La4SnBiTe2 in P2/m / r²SCAN+rVV10 / nearest neighbours (La–Sn): 3.21 Å / nearest neighbours (La–Bi): 3.26 Å / nearest neighbours (La–Te): 3.28 Å
KTl2NpCl8 in P2/m / r²SCAN+rVV10 / nearest neighbours (Np–Cl): 2.60 Å / nearest neighbours (Tl–Cl): 2.80 Å / nearest neighbours (K–Cl): 3.02 Å
RbCaScBr6 in P-31c / r²SCAN+rVV10 / nearest neighbours (Sc–Br): 2.66 Å / nearest neighbours (Ca–Br): 2.87 Å / nearest neighbours (Rb–Br): 3.36 Å
La4MgCo in C2/c / r2SCAN meta-GGA / nearest neighbours (La–Co): 2.71 Å / nearest neighbours (La–Mg): 3.42 Å